Calculated properties

Formula  Symmetry  System  Theory  Remark  Result
4H-SiC  -  substitutional beryllium impurity at the silicon site (Be(Si)), 4H polytype, charge -1, spin 1/2, on the hexagonal site of Si, about Cs symmetry, nucleus: C with 3 Si at 1.85 to 1.86 Å, with the most spin  PBEsol on HSE06 geometries  -  A_iso(¹³C) 49.3 MHz; ¹³C anisotropic hyperfine parameter b (A∥ = a + 2b) 39.7 MHz; integrated spin magnetization in the atom's Voronoi volume 0.435 electrons
C  Fd-3m  N on C's site next to Sn on C's site, charge 0, spin 1/2, about Cs symmetry, nucleus: C with 3 C at 1.49 to 1.50 Å, with the most spin  r2SCAN on HSE06 geometries  in a test radical the isotropic part was over 25% off the all-electron value  A_iso(¹³C) 211 MHz; ¹³C anisotropic hyperfine parameter b (A∥ = a + 2b) 68.9 MHz